Computed values

GaAlBr4 (Pnna); r2SCAN+rVV10; electron effective mass m*: 1.20 m0
Lu2 O12 W3 (C2/c, no. 15); DFT-r2SCAN; electron effective mass m*: 3.50 m0
Br1 Li1 O2 Po1 (P2$_1$/m, no. 11); DFT-r2SCAN; electron effective mass m*: 1.10 m0
Ba2 Br1 N1 (R$\bar{3}$m, no. 166); r2SCAN+rVV10; electron effective mass m*: 0.57 m0
Cl4 Cu1 Rb1 (C2/c, no. 15); r2SCAN+rVV10; electron effective mass m*: 2.70 m0
Rb2K2OAt2 (I4/mmm); r2SCAN+rVV10; electron effective mass m*: 0.30 m0
Pu2OBr3 (C2/m); r2SCAN+rVV10; electron effective mass m*: 31.00 m0
Eu2HI2F (P-4m2); r2SCAN+rVV10; electron effective mass m*: 1.10 m0